First-principles data

C2H6/Rh(100) adsorption system
functional: r2SCAN+rVV10//rev-vdW-DF2
remark: the same calculation in rev-vdW-DF2 missed its lab check on binding energies
harmonic free energy of adsorption at 10 Pa (200 °C): 0.53 eV
harmonic free energy of adsorption at 10 Pa (300 °C): 0.73 eV
harmonic free energy of adsorption at 10 Pa (400 °C): 0.92 eV

osmium in No. 194, interstitial C (C_i), lowest-energy site, C coordinated by 6 Os, C from CH4 with H2 released
functional: r2SCAN+rVV10 on rescaled r2SCAN geometries
remark: the same calculation in r2SCAN missed its lab check on heats of solution
solution energy (without zero-point energy): 4.44 eV
solution energy (with zero-point energy from r2SCAN): 3.89 eV

near-interface V_Si at SiO2/4H-SiC(11-20), depth 0.7 Å on the 4H-SiC side of interface 1, 3C+1O coordination
functional: HISS
remark: one site in one model; a metastable level in HSE06; the defect moves or rebonds away from this site; includes a wider rearrangement of the stack; its rebonding leaves an atom further out short of a bond; the same calculation in HSE06 missed its lab check
transition level above valence band of 4H-SiC (0/-1): 3.07 eV
transition level above valence band of 4H-SiC (-1/-2): 3.59 eV

diamond-cubic germanium, N-C pair (N_Ge–C_Ge), at the experimental lattice parameters, charge state -1, C_3v symmetry
functional: GGA-PBEsol
remark: the cell may be too small
mean distance from C to 3 Ge neighbours (for the defect's C, 64-site cell, one k-point): 1.942 Å
mean distance from N to 3 Ge neighbours (for the defect's N, 64-site cell, one k-point): 1.936 Å

GaP in F-43m, recoiling P atom, bonded to 4 Ga, 144-atom cell at 0 K, kicked along [-0.2 -1 -0.57], 29° from pointing at a bonded neighbour, on a line that passes 1.1 Å from the Ga atom 2.1 Å ahead, one trajectory after a recoil of 20.6 eV
functional: r2SCAN molecular dynamics
remark: may be off, as a trajectory didn't conserve energy well
distance of the struck atom from its site (at 436.98 fs): 2.12 Å
distance of the struck atom from its site (at 654.2 fs): 2.47 Å
distance of the struck atom from its site (at 977.69 fs): 2.31 Å

Si2N2O in Cmc21, Al on Si's site next to Al on Si's site, charge +1, spin 3/2, about C1 symmetry, nucleus: N with 1 Si at 1.74 Å and 2 Al at 1.86 to 1.88 Å, with the most spin
functional: DD-PBE0 on HSE06 geometries
isotropic ¹⁴N hyperfine coupling a: 9.24 MHz
axial ¹⁴N hyperfine coupling b (A∥ = a + 2b): 12.8 MHz
quadrupole coupling eQVzz/h of ¹⁴N: 5.54 MHz
net spin on the atom (in its Voronoi cell): 0.882 electrons

gas-phase dissociative ionization e⁻ + SbMe2(NEt2) → SbMe2⁺ + NEt2 + 2 e⁻
functional: PBE0-D3(BJ)//ωB97X-D3(BJ)
remark: not checked against measurements
thermochemical threshold energy at 0 K: 9.59 eV

tungsten carbide in No. 187, Pd at the W position (Pd_W)
functional: r2SCAN meta-GGA
Bader charge of Pd: 0.18 e
magnetic moment of Pd: 0 μB
relaxation volume: 0.8 Å³
shortest Pd-C distance: 2.29 Å
shortest Pd-W distance: 2.82 Å

gas-phase ligand exchange SiH3N(CH3)2 + SiH(CH3)3 → SiH4 + Si(CH3)3(N(CH3)2)
functional: transition-state theory with Eckart tunneling on ωB97M-V//ωB97X-D3(BJ)
remark: not checked against measurements
log10 of the rate constant in cm³ molecule⁻¹ s⁻¹ (100 °C, high-pressure limit): -32.4
log10 of the rate constant in cm³ molecule⁻¹ s⁻¹ (200 °C, high-pressure limit): -28.9
log10 of the rate constant in cm³ molecule⁻¹ s⁻¹ (300 °C, high-pressure limit): -26.6
log10 of the rate constant in cm³ molecule⁻¹ s⁻¹ (400 °C, high-pressure limit): -25.0

c-boron nitride, Cu-on-B substitution, charge -1, spin 1/2, about Cs symmetry, nucleus: Cu with 4 N at 1.81 to 1.82 Å, part of the defect and with the most spin
functional: DD-PBE0 on HSE06 geometries
remark: not checked against measurements
quadrupole coupling eQVzz/h of ⁶³Cu: 72.6 MHz

ZnMgO2 in No. 26, Pt at the Mg position (Pt_Mg), ordered alloy
functional: DD-RSH-CAM
distance from the Pt atom to its nearest neighbour, O (charge 0): 2.15 Å
displacement of the Pt atom from the lattice site (charge 0): 0.20 Å
distance from the Pt atom to its nearest neighbour, O (charge -1): 2.02 Å
displacement of the Pt atom from the lattice site (charge -1): 0.72 Å
distance from the Pt atom to its nearest neighbour, O (charge -2): 2.01 Å
displacement of the Pt atom from the lattice site (charge -2): 0.98 Å

wurtzite zinc oxide, N-In pair (N_O–In_Zn), lowest-energy configuration for each charge state
functional: DD-r2SCAN
remark: not checked against measurements
lowest principal value of the elastic dipole (positive if it expands the crystal) (charge 0): 6.9 eV
middle principal value of the elastic dipole (positive if it expands the crystal) (charge 0): 7.7 eV
highest principal value of the elastic dipole (positive if it expands the crystal) (charge 0): 7.7 eV

polar orthorhombic (Pca21) Hf0.5Zr0.5O2 with Sc on 12.5% of the cation sites and compensating vacancies on 3.12% of the O sites, (001) film at +2% biaxial strain, one quasi-random Hf14Zr14Sc4O62 cell, lowest unconstrained path found for polarization reversal in 32 formula units
functional: r2SCAN meta-GGA
remark: not checked against measurements
switching barrier: 18.9 meV per formula unit

rutile TiO2 in P42/mnm, Cu on Ti's site, net spin 1 μB at charge -2 and 0 μB at charge -3
functional: DD-r2SCAN
remark: a lower electronic state was found; depends on the cell's size; the host also self-traps holes; from an extrapolated curve; such barriers missed their lab check, and real ones can be far lower
classical capture barrier from the configuration-coordinate curves (hole capture at charge -3): 1.68 eV

short-circuited Mo(110)/Pca2_1-ZrO2(001)/Mo(110) heterostructure, 8 cation planes thick, bcc Mo strained to fit the film, abrupt single-domain model, polarization counted from cubic fluorite, with 1/2 F added for each outermost cation at its top interface, polarized away from the top interface
functional: LDA on r2SCAN+rVV10 geometries
remark: the same calculation in HSE06 missed its lab check
electron barrier (interface that the polarization points away from): 1.18 eV
electron barrier (interface that the polarization points toward): 1.14 eV
hole barrier (interface that the polarization points away from): 2.63 eV
hole barrier (interface that the polarization points toward): 2.67 eV

pristine copper (111) substrate, Si atom (bonded to 2 H and 2 C, and to 2 Cu of the surface) of intact adsorbed SiH2Me2, coverage 1.14 × 10¹⁴ cm⁻²
functional: RPBE ΔSCF on r2SCAN+rVV10 geometries
remark: not checked against measurements
core-level Si 2p3/2 binding-energy shift (relative to Si bonded to 2 H and 2 C in gaseous SiH2Me2, after adding the adsorbate-free surface's work function): -1.38 eV

HF-mediated In–P bond scission in the InP model cluster In(OH)2(H2O)-PH2 in water, extra explicit waters: 4, etchant: 1 M, path: new group binds to the metal first
functional: ωB97M-V/SMD//B3LYP-D4
remark: this method missed its lab check; includes the metal's uptake of water; the metal may hold too few waters
electronic energy of the reactant complex relative to the separated reactants: -112.6 kJ/mol
electronic energy of the first transition state relative to the separated reactants (H transfer): -21.1 kJ/mol
electronic energy of the first intermediate relative to the separated reactants (with the bond whole and no new group other than water on the metal): -66.9 kJ/mol
electronic energy of the second transition state relative to the separated reactants (In-F forms): -41.5 kJ/mol
electronic energy of the second intermediate relative to the separated reactants (with the bond whole and a new group other than water on the metal): -76.8 kJ/mol
electronic energy of the third transition state relative to the separated reactants (In-P breaks): -69.1 kJ/mol

In-Ga-Zn oxide (amorphous, 1:1:2 metal atomic ratio), Zn atom (bonded to 3 O and 1 H; to 4 O without the defect; 1.89 Å from the defect) at an O vacancy with one H 3.4 Å away (charge -1; as H on metal; the missing O was bonded to 1 Ga and 3 Zn; the metals nearest to the vacant site are Zn at 1.5 Å, Ga at 1.6 Å, Zn at 2.8 Å, Zn at 3.3 Å and Zn at 3.4 Å)
functional: r2SCAN meta-GGA
remark: such values missed their lab check; a learned potential made the glass; metals trap two of the electrons, and in HSE06 such forms are almost never as stable as charge +1
quadrupole coupling C_Q of ⁶⁷Zn: 29.3 MHz
field-gradient asymmetry η: 0.25

the reaction SiBr3N(CH3)2* → N(CH3)2* + SiBr3* on Mo/Si-terminated tetragonal MoSi2(110)
functional: RPBE//rev-vdW-DF2
remark: not checked against measurements; an adsorbate has partly split
reaction energy (each species adsorbed separately): -0.12 eV

reaction Ni(CH3N(CH3)CH2CHN(CH3)CH3)Cl2* → NiCl2* + CH3N(CH3)CH2CHN(CH3)CH3* on Ni-terminated δ-Ni2Si(100) (axes b < a < c)
functional: RPBE//rev-vdW-DF2
remark: the top lies below the separated reactants or products
activation barrier from the adsorbed reactant: -0.08 eV

amorphous WO3, reaction W-O + H2 → W-H + H-O of one molecule with one W-O bond, at one 1.83 Å bond picked as typical, with the attacked W bonded to 6 O, and the leaving O to 2 W at an angle of 112° to the bond, in the product
functional: r2SCAN+rVV10
remark: a learned potential made the glass; its cells are open ones, with large voids; reducing the cations instead may be far more favourable; the attacked bond doesn't fully break
Bader charge of the attacked W: 2.78 e
Bader charge of the leaving O: -1.27 e
Bader charge of the molecule's attacking H: -0.22 e
Bader charge of the transferred H: 0.69 e

rutile SnO2(110) hydroxylated to 4.7 terminal OH and 4.7 bridging OH per nm², Cl atom (in Cl3Ti; bonded to Ti; accepting 2 H bonds from O) of the adsorbed product of the step O-H* + TiCl4 → O-TiCl3* + HCl, coverage 0.78 × 10¹⁴ cm⁻²
functional: r2SCAN ΔSCF on r2SCAN+rVV10 geometries
remark: its lab check passed, but had no case like this; the product may have lower forms
core-level Cl 2p3/2 binding energy (from the vacuum level of the adsorbate-free surface, calibrated to one measured line): 203.75 eV

α-alumina in No. 167, Y-Ca pair (Y_Al–Ca_Al), charge 0, spin 1/2, about C1 symmetry, nucleus: Al with 6 O at 1.85 to 1.98 Å, 1.87 Å from the atom with the most spin
functional: DD-PBE0 on HSE06 geometries
quadrupole coupling eQVzz/h of ²⁷Al: -1.89 MHz
net spin on the atom (in its Voronoi cell): -0.007 electrons

Al2SiO5/GaN(0001) interface, Ga atom (bonded to 1 O at 1.91 Å and 3 N at 1.92 to 1.96 Å; bonded to the added O; 1.6 Å into the GaN from the interface at the N face (000-1) of GaN) at an N dangling bond (backed by three Ga) with O in place of the N (charge 0; 1.2 Å into the GaN from the interface at the N face (000-1) of GaN) in a stack
functional: HSE06 ΔSCF
remark: atoms' shifts narrowly missed their lab check; one small model of the interface
core-level Ga 2p binding-energy shift (relative to the same atom without the defect): 0.20 eV

α-cristobalite SiO2(101) with a single-silanol density of 4.9 nm⁻², reaction O-WF5* + iPrOH → O-WF4(OiPr)* + HF (co-reactant's ligand exchange; following O-H* + WF6 → O-WF5* + HF; the grafted W is bonded to one O of the surface), periodic cell with a 1.63 nm² cross section
functional: HSE06-D3(BJ)//r2SCAN+rVV10 with a ωB97M-V cluster correction
remark: r2SCAN+rVV10 missed its lab check on barriers
activation barrier (from the adsorbed state): 1.11 eV
transition-state energy (relative to the separated reactants): 0.16 eV
reverse barrier (from the adsorbed products): 0.77 eV

the gas-phase dissociative ionization e⁻ + AsMe2(NEtMe) → AsMe(NEtMe) + CH3⁺ + 2 e⁻
functional: ωB97M-V//ωB97X-D3(BJ)
remark: not checked against measurements
thermochemical threshold energy at 0 K: 12.35 eV

H-covered InP(001), 2×2 reconstructed, neutral Se atom on P's site, a single H on every dimer, surface cell of 1.39 nm²
functional: HSE06-D3(BJ)//r2SCAN+rVV10
remark: r2SCAN+rVV10 missed its lab check
segregation energy from the ninth atomic layer to the third atomic layer (negative if favourable): -0.28 eV
segregation energy from the ninth atomic layer to the fifth atomic layer (negative if favourable): -0.17 eV
segregation energy from the ninth atomic layer to the seventh atomic layer (negative if favourable): -0.11 eV

pristine silver (111) substrate, O atom (in OH; bonded to H, and to 3 Ag of the surface) of the adsorbed product of the step H2O → OH* + H* (H2O dissociates at a bond to H), coverage 0.87 × 10¹⁴ cm⁻²
functional: RPBE ΔSCF on r2SCAN+rVV10 geometries
remark: the product may have lower forms
core-level O 1s binding energy (from the Fermi level, calibrated to one measured line): 530.17 eV

In-Ga-Zn oxide (amorphous, 1:4:1 metal atomic ratio), Ga atom (bonded to 4 O at 1.80 to 1.98 Å), non-defective cell, melt-quench realization 6
functional: r2SCAN meta-GGA
remark: such values missed their lab check; a learned potential made the glass
quadrupole coupling C_Q of ⁷¹Ga: 28.5 MHz
field-gradient asymmetry η: 0.27

amorphous In-Zn-O with In:Zn = 5:1, O atom (bonded to 4 In at 2.13 to 2.26 Å), non-defective cell, melt-quench realization 3
functional: HSE06 on r2SCAN geometries
remark: such values missed their lab check; a learned potential made the glass
quadrupole coupling C_Q of ¹⁷O: 2.75 MHz

glassy SrTiO3, reaction Ti-O + NH3 → Ti-NH2 + H-O of one molecule with one Ti-O bond, attack on Ti with 5 O ligands, at one bond of length 1.77 Å selected for a low TS, leaving O attached to 1 Ti and 3 Sr at 91°, 100° and 147° relative to the bond
functional: transition-state theory on r2SCAN+rVV10
remark: not checked against measurements; a learned potential made the glass; other bonds change too; the search is unsure in glasses with a metal; includes the molecule's move from another atom, where it may react more easily; the attacked bond doesn't fully break; no tunnelling or back reaction
log10 of the rate constant in s⁻¹ (once the molecule is beside the bond, 400 °C): 11.7
log10 of the rate constant in s⁻¹ (once the molecule is beside the bond, 900 °C): 12.3

Ge4SeS3 in No. 2, P at the Se position (P_Se), ordered alloy, chemical potentials referenced to the elemental phases
functional: rev-vdW-DF2 with HSE06 band edges
remark: not checked against measurements
formation energy with Fermi level in mid gap: 0.82 eV
most stable charge with Fermi level in mid gap: -1 e